Computed values

crystal  space group  system  method  remark  result  experiment
hexagonal ScAgGa  P-6m2, No. 187  +1.5% uniaxial strain along [1-100]  GGA-PBEsol  -  DOS near EF (about ±0.2 eV) 0.726 states/eV per atom; mean Fermi velocity ⟨vF⟩ 4.331 10⁵ m/s; strain energy per atom 2.056 meV/atom; uniaxial stress σ (positive in tension) 2.314 GPa  -
cubic NaMoAl2F6  Fm-3m, No. 225  -  HSE  -  density ρ 3.035 g/cm3; average distance from each atom to its closest neighbor 2.260 Å; cell length a 8.563 Å; average distance from the Al site to its 12 nearest neighbors 3.029 Å  -
tetragonal PtPdPb4  P4/mmm, No. 123  -  SOGGA  -  lowest q = 0 optical phonon frequency ν_opt (minus sign if imaginary) 42.77 cm-1  -
trigonal Ir2Al3  P-3m1, No. 164  -  HSE  -  E_form -0.91 eV/atom  -
orthorhombic In2B2AsSb3  Pmm2, No. 25  -  HSE  -  DOS near EF (about ±0.2 eV) 0.056 states/eV per atom  -
tetragonal TiPd2Cu  I4/mmm, No. 139  -  r²SCAN  -  atomic volume 14.1 Å^3/atom  -
TaNi6Ga  P4/mmm  -  r²SCAN+rVV10  -  atomic volume 11.4 Å^3/atom  -
monoclinic BaMg2As2  C2/m, No. 12  -  GGA-PBEsol  -  bulk modulus B0 49 GPa  -
triclinic AlPS2Se2  P1, No. 1  -  PET-OMAD-S (machine-learned potential)  -  atomic volume 23.8 Å^3/atom  -
tetragonal TaIr2Ga  P4/mmm, No. 123  -  GGA-PBEsol  -  atomic volume 14.6 Å^3/atom  -
rhombohedral HfSeH2  R3m, No. 160  -2.25% biaxial strain in the (0001) plane, other dimensions held  GGA-PBEsol  without LO-TO splitting  highest Γ-point phonon frequency 1488 cm-1  -
tetragonal perovskite SrRuO3  I4/mcm, No. 140  -1% biaxial strain in the (110) plane  DFT-LDA  -  net spin moment 0.25 μ_B/atom  unstrained SrRuO3 (orthorhombic): saturation moment per atom 0.28 μB (low temperature)